Computed values

r2SCAN gives Co3Ni7Si2 [P-3m1] a largest atomic moment of 1.79 μB, a magnetisation of 0.00 T, a size of the spin polarisation at Fermi level of 0.0 % and a lead of parallel spins over the best other order of -3 meV per magnetic atom.